orthorhombic TiSi$_{2}$ (Fddd, #70), Ni$_\text{Si}$, axes labelled so that c > b > a; GGA-PBEsol (remark: not checked against measurements); formation energy relative to the most stable Ni site in the extreme Ti-rich limit, where a native defect has zero formation energy: 0.00 eV; formation energy relative to the most stable Ni site in the extreme Si-rich limit, where a native defect has zero formation energy: 3.53 eV; formation energy relative to the most stable Ni site, at the midpoint of the chemical potential range: 0.88 eV
tetragonal CuAl$_{2}$ (I4/mcm, #140), Ni$_\text{Cu}$; RPBE (remark: not checked against measurements); formation energy relative to the most stable Ni site in the extreme Cu-rich limit, where a native defect has zero formation energy: 0.00 eV; formation energy relative to the most stable Ni site in the extreme Al-rich limit, where a native defect has zero formation energy: 0.00 eV; formation energy relative to the most stable Ni site, at the midpoint of the chemical potential range: 0.00 eV
RuAl (Pm-3m), Ni on Ru's site; r²SCAN (remark: not checked against measurements); formation energy relative to the most stable Ni site in the extreme Ru-rich limit, where a native defect has zero formation energy: 0.00 eV; formation energy relative to the most stable Ni site in the extreme Al-rich limit, where a native defect has zero formation energy: 0.00 eV; formation energy relative to the most stable Ni site, at the midpoint of the chemical potential range: 0.00 eV
WSi2 (I4/mmm), Ni on W's site; RPBE (remark: not checked against measurements); formation energy relative to the most stable Ni site in the extreme W-rich limit, where a native defect has zero formation energy: 4.23 eV; formation energy relative to the most stable Ni site in the extreme Si-rich limit, where a native defect has zero formation energy: 0.00 eV; formation energy relative to the most stable Ni site, at the midpoint of the chemical potential range: 0.59 eV